Computed values

bare Co(0001), ordered monolayer of the amine C18H39N (R-NH2 → RNH2*, R = octadecyl), 5.44 molecules per nm², 2 per cell by rev-vdW-DF2 (remark: not checked against measurements; uncertain by about 0.2 μB) => change in the ferromagnetic slab's spin magnetic moment on monolayer formation -0.2 μB per molecule